Calculations on Fe on Al's site in Al7BN8 in Cm (an ordered alloy, on the 4b site with 4 N neighbours at a mean 1.90 Å) with HSE06 (remark: this method missed its lab check on levels) yield an emission width at 300 K (hole capture at charge -1) of 0.60 eV.
With HSE06, we obtain for gold at the aluminum position (Au_Al) in ordered Sc0.125Al0.875N in No. 8 (chemically ordered alloy, 2a site, 4 N neighbors, mean bond length 1.91 Å) an emission width at 300 K (electron capture at charge -1) of 0.53 eV.
With HSE06, we obtain for lead at the aluminum position (Pb_Al) in ordered Ga0.125Al0.875N in No. 8 (chemically ordered alloy, 2a site, 4 N neighbors, mean bond length 1.90 Å) (remark: a charge may not be stable; this method missed its lab check on levels) an emission width at 300 K (hole capture at charge 0) of 0.63 eV.
With HSE06, we obtain for niobium at the beryllium position (Nb_Be) in bromellite (beryllium oxide) an emission width at 300 K (electron capture at charge +2) of 0.85 eV.
With HSE06, we obtain for interstitial Mn in tetragonal BaTiO3 in P4mm (remark: the perfect host is probably unstable at 0 K; a lower state may be missing; this method missed its lab check on levels) an emission width at 300 K (hole capture at charge +2) of 0.50 eV.
With HSE06, we obtain for tantalum at the zinc position (Ta_Zn) in ordered Mg0.125Zn0.875Se in No. 216 (atomically ordered alloy, substitution at the 4b Wyckoff site, 4 neighbouring Se atoms, average site–Se distance 2.47 Å) an emission width at 300 K (electron capture at charge +2) of 0.30 eV.
Calculations on calcium at the aluminum position (Ca_Al) in B3 aluminum phosphide with DD-RSH-CAM (remark: this method missed its lab check on levels) yield an emission width at 300 K (electron capture at charge 0) of 0.34 eV.
Calculations on cobalt at the aluminum position (Co_Al) in ordered Ga0.75Al0.25P in No. 215 (atomically ordered alloy) with DD-RSH-CAM (remark: this method missed its lab check on levels) yield an emission width at 300 K (electron capture at charge 0) of 0.21 eV.
Calculations on barium at the indium position (Ba_In) in ordered In0.5Al0.5P in No. 115 with DD-RSH-CAM (remark: a charge may not be stable; this method missed its lab check on levels) yield an emission width at 300 K (electron capture at charge 0) of 0.30 eV.
With HSE06, we obtain for palladium at the cadmium position (Pd_Cd) in zinc-blende cadmium telluride an emission width at 300 K (electron capture at charge 0) of 0.24 eV.
With HSE06, we obtain for molybdenum at the magnesium position (Mo_Mg) in ordered Mg0.5Zn0.5O in No. 26 (atomically ordered alloy) (remark: a less sure level) an emission width at 300 K (electron capture at charge +3) of 0.78 eV.
With DD-RSH-CAM, we obtain for a nitrogen interstitial defect (N_i) in ordered In0.25Al0.75As in No. 215 (atomically ordered alloy) (remark: a lower state may be missing; this method missed its lab check on levels) an emission width at 300 K (electron capture at charge 0) of 0.40 eV.